DFT results

Within r2SCAN+rVV10, an inhibitor layer of CF3C2H4SH (bound by CF3C2H4SH → C3H4SF3* + ½ H2) on TiN(100) (clean surface) (surface cell area 1.78 nm², 0.6 molecules nm⁻²) is found to have a mean F-Ti bond length to the surface of 2.46 Å, a mean S-Ti bond length to the surface of 2.46 Å, a mean Bader charge of the largest adsorbed fragment of a molecule of -0.70 e and a change in cell dipole moment relative to the uninhibited surface, positive with the positive end outward of -0.14 e Å.